Simulation summary

| Crystal | Symmetry | System | Method | Remark | Result |
|---|---|---|---|---|---|
| Mo3WN2 | No. 25 | -1% uniaxial strain along [001] | GGA-PBEsol | - | near-Fermi-level density of states (DOS, window half-width ≈ 0.2 eV) 0.369 states/eV per atom; total energy per atom referenced to zero strain 1.892 meV per atom; uniaxial stress σ (positive in tension) -5.183 GPa |
| NbAl | No. 227 | on the lattice of WAl | GGA-PBEsol | without LO-TO splitting | highest optical phonon frequency at Γ 363 1/cm |